r²SCAN run on Y₆C₂TeS₃ in C2/m, #12 finished: resistivity × MFP, worst axis = 52.4 ×10⁻¹⁶ Ω m²